compound & space group & case & theory & remark & result \\
\hline
Ni$_4$CoPd & Pmmm & - & MACE-MPA-0 (machine-learned potential) & - & bulk modulus B 201 GPa \\
Sn$_4$S$_2$OSe$_3$Te$_2$ & Pm & +2.4% biaxial strain in (001), no Poisson relaxation & rev-vdW-DF2 & - & density of states N(E) averaged over approximately E$_F$ ± 0.4 eV 0.292 states/eV per atom; elastic strain energy 9.937 meV per atom; mean in-plane normal stress in the tension-positive convention 2.514 GPa \\
Cd$_2$Mg$_2$RbKCs$_2$Sb$_4$ & Fmm2 & uniaxially strained by -1.2% along [100] & DFT-PBEsol & doubtful: the gap is so narrow that the bands may be inverted & conduction-band effective mass 0.13 m₀ \\
InB$_4$PSb$_4$ & I$\bar{4}$ & - & DFT-PBEsol & - & conduction-band effective mass 0.35 m₀ \\